DFT results

tetragonal Ba2AsCl (P4/mmm); PET-MAD-S 1.6 (machine-learned potential); formation energy per atom -1.98 eV per atom
LaNbO4 (I41/a); TM; formation energy per atom -3.25 eV per atom